First-principles data

| Compound | Symmetry | Functional | Resistivity at 300 K of a square wire 8 nm wide in r2SCAN [μΩ cm] |
|---|---|---|---|
| HfVB4 | P6/mmm | DFT (r2SCAN) | 17.2 |
| rock-salt scandium phosphide | #225 | DFT (r2SCAN) | 62.7 |
| Al4 Sc1 Ta2 | #139 | DFT (r2SCAN) | 30.7 |